First-principles data

compound, case, functional, "distance from the Ni atom to its nearest neighbour, O (charge -3) [Å]", displacement of the Ni atom from the lattice site (charge -3) [Å]
tetragonal zirconium oxide, Ni substituting for Zr (Ni_{Zr}), r2SCAN, 1.91, 1.18